Calculated properties

formula	symmetry	case	functional	result
Ru2PtPdNi4	Pmm2	-	DFT-PBEsol	density of states within about 0.2 eV of the Fermi energy 1.695 states/eV per atom
Cs<sub>2</sub>PdHgBr<sub>6</sub>	I4/mmm	uniaxially strained by -1% along [100]	GW (G₀W₀@PBEsol)	calculated E<sub>g</sub> 2.23 eV
SrMg<sub>2</sub>NiF<sub>8</sub>	P2/m	-	MACE-MPA-0 (machine-learned potential)	Hill shear modulus 34.66 GPa; Hill Young's modulus E<sub>H</sub> 90.66 GPa; Poisson's ratio (Voigt–Reuss–Hill average) 0.308; speed of sound (longitudinal, polycrystalline) 5.899 km/s; transverse elastic wave velocity in the polycrystal 3.107 km/s; Debye characteristic temperature from elastic data 435.8 K
Li2NiIn	F-43m	-	DFT-PBEsol	density of states within about 0.2 eV of the Fermi energy 0.463 states/eV per atom; ⟨v<sub>F</sub>⟩ 6.812 10⁵ m/s; Hill shear modulus 29.56 GPa; Hill Young's modulus E<sub>H</sub> 76.93 GPa; elastic stiffness constant C<sub>11</sub> 82.70 GPa; elastic stiffness constant C<sub>12</sub> 55.40 GPa